With HSEsol, we obtain for Sn5Pb4Si3 [P3m1] a computed E_g of 0.00 eV.

Experimentally, unstrained BP (adamantine, F-43m) has a band gap of 2.0 eV (300 K). With LDA, we obtain for zincblende boron phosphide (under biaxial strain of -3% in the (110) plane, other dimensions fixed) a computed E_g of 0.74 eV.